## gaseous SiF2(OMe)⁺, singlet, cation of: difluoro(methoxo)silicon
ωB97X-D3(BJ) results
net atomic charge of silicon in the Hirshfeld scheme: 1.02 e
q_Hirshfeld per F atom: -0.08 e
Hirshfeld charge on the methoxy ligand: 0.14 e

## gaseous Si(NEt2)(OMe)3⁺, doublet, cation of: (diethylamino)trimethoxysilane
ωB97X-D3(BJ) results
net atomic charge of silicon in the Hirshfeld scheme: 0.59 e
net charge on the diethylamido moiety from Hirshfeld population analysis: 0.58 e
partial charge on each coordinated methoxy group in the Hirshfeld scheme: -0.06 e
Hirshfeld spin density on Si: 0.03
integrated Hirshfeld spin density on the diethylamido ligand: 0.93
Hirshfeld spin on each OCH3 ligand: 0.02

## gaseous SiEt(OMe)⁺, doublet, cation of: ethyl(methoxo)silicon
ωB97X-D3(BJ) results
net atomic charge of silicon in the Hirshfeld scheme: 0.70 e
charge on the ethyl moiety from Hirshfeld population analysis: 0.21 e
Hirshfeld charge on the methoxy ligand: 0.09 e
Hirshfeld spin density on Si: 0.66
net Hirshfeld spin population (α − β) on CH2CH3: 0.23
sum of Hirshfeld atomic spin populations over the methoxo ligand: 0.11

## gaseous SiF3(OEt), name: ethoxytrifluorosilane
ωB97X-D3(BJ) results
net atomic charge of silicon in the Hirshfeld scheme: 0.65 e
q_Hirshfeld per F atom: -0.19 e
Hirshfeld partial charge of the ethoxo group: -0.09 e